formula & symmetry & case & method & remark & result \\
\hline
initially bare a-HfO2 with 0.8 HF adsorbed per nm² & - & 1.20 nm² supercell & r²SCAN+rVV10 & one patch of a glass that a learned potential made & ΔV_vac relative to the unmodified surface, referenced to the bulk-like potential in the slab interior -0.05 eV \\
gaseous CoCl2(PMe3) & - & name: dichloro(trimethylphosphine)cobalt & r²SCAN-D4//ωB97X-D3(BJ) & not checked against measurements & vertical ionization energy 8.10 eV; IP_ad 7.61 eV; electron affinity (vertical) 1.57 eV; adiabatic electron affinity EA_ad 1.85 eV; VDE of the anion 2.14 eV \\
Ta-substituted 2H-WS2 (P63/mmc, 12.5% of the W sublattice, 2.3×10²¹ dopants/cm³) & - & non-SOC calculation, bulk layered phase, ordered array of charge-neutral dopants, undoped lattice constants from r2SCAN+rVV10 & TASK on r²SCAN+rVV10 geometries & not checked against measurements & VBM shift upon doping, with host-core alignment 0.264 eV; band-unfolding weight of the VBM state 92 %; Ta contribution to the valence band maximum 10 %; shift of the conduction band minimum on doping, referenced to the host atomic cores 0.098 eV; unfolded spectral weight of the conduction band minimum 90 %; percentage contribution of tantalum to the conduction band minimum (CBM) 1.5 % \\
initially unpassivated iridium (111) surface with iodine adsorbed to an areal density of 11.8 atoms/nm² & - & 0.76 nm² supercell & rev-vdW-DF2//r²SCAN+rVV10 & a rebuilt layer, which a real surface needn't reach; r2SCAN+rVV10 missed its lab check on level shifts & electronic work function 6.18 eV; work function shift with respect to the unmodified surface 0.41 eV \\
interstitial H solute at the symmetric tilt grain boundary of θ-CuAl2 with boundary plane (101) and tilt axis [010] & - & one solute per 0.92 nm² of boundary area & DFT-r2SCAN & not checked against measurements; a lower structure of the clean boundary exists & segregation energy at the most stable site, relative to an interstitial site in bulk CuAl2 (negative = favourable) -0.14 eV \\
V_O in a-Ga-Zn-O (Ga:Zn = 2:1) & - & averaged over samples & DFT-r2SCAN & a learned potential made the glass; not checked against measurements & effective long-range hopping barrier with the deepest site as energy zero, charge +2 1.56 eV \\
ZnO (P63mc) with Sb on 6.25% of the Zn sites (2.6×10²¹ cm⁻³) & - & periodic array of neutral dopants, at the undoped r2SCAN lattice, site symmetry 1, no spin-orbit coupling & TASK on r²SCAN geometries & not checked against measurements; another form is close in energy, and other methods may prefer it; its carriers are neither clearly free nor bound & computed average in-gap impurity band energy relative to the VBM 0.29 eV; computed onset of the in-gap impurity band (VBM set to zero) 0.04 eV; computed highest energy of the in-gap dopant band relative to the VB edge 0.47 eV; filling fraction of the dopant-induced band in the gap 100 %; Sb site-projected character of the impurity band (IB) within the bandgap 20 %; contribution from the neighbours of Sb to the impurity band in the band gap 56 % \\
alpha-quartz silicon dioxide & - & interstitial nitrogen, M_tot = 0 μ_B at q = -1, M_tot = 1 μ_B at q = -2, metastable state at q = -1 & r²SCAN + one-dimensional multiphonon theory with HSE06 coupling & a lower electronic state was found; one charge is never the lowest (negative U); one vibration describes it poorly; from an extrapolated curve; other routes probably dominate; such values missed their lab check badly, and real capture can be far faster & direct nonradiative multiphonon hole capture cross section at room temperature, initial charge state -2 2e-24 cm² \\
chlorine at the Σ3 (111) coherent twin boundary with a [1-10] tilt axis in fcc copper & - & substitutional solute on the Cu site, 1.51 atoms nm⁻² & PBEsol + Landauer transport & the same calculation in r2SCAN missed its lab check on pure metals' clean boundaries; the solute hardly binds there; the solute's site lies off the boundary plane; may not be converged & solute-induced increase in specific grain boundary resistance 0.228 fΩ m²; resistance-area product 0.254 fΩ m²; mean electron reflection probability 22.1 %; Landauer conductance per unit area 0.8681 ×10¹⁵ S/m² \\
clean a-InGaZnO4 slab & - & intact adsorbed Hf(NMe2)4, areal coverage of 0.86 per square nanometer & r²SCAN on r²SCAN+rVV10 geometries & one small patch, and a learned potential made the glass; partly dissociated, with a bond stretched by over 18% & vacuum level with the adsorbate relative to that of the adsorbate-free surface -1.49 eV \\
initially clean α-Al2O3(0001) surface with 7.3 O atoms per nm² each replaced by 2 F & - & 1.37 nm² supercell & r²SCAN+rVV10 & a rebuilt layer, which a real surface needn't reach & mean Bader charge before the modification, lifted surface Al bonded to 3 F of the added atoms 2.55 e; average Bader atomic charge after the modification, for lifted surface Al bonded to 3 of the added F 2.61 e \\
wurtzite gallium(III) nitride & P6_3mc & interstitial hydrogen, charge -1, C3v symmetry, local vibrational mode: the highest of 2, 2-fold degenerate & DFT-r2SCAN & - & Δω_harm (H→D at the defect) -402.5 cm⁻¹; harmonic isotopic frequency ratio ω_H/ωD (D substituted for the H atom of the defect) 1.380 \\